Cd₂Hg₂SeTe₃ (R3m, rhombohedral) was studied in DFT (LDA) (remark: without LO-TO splitting), where its highest phonon wavenumber at q = 0 (without LO–TO splitting) equals 188 cm^-1.